Compound & Space group & Functional & Maximum site-projected spin moment [μ_B] \\
\hline
rutile molybdenum(IV) oxide & No. 136 & PBEsol & 1.675 \\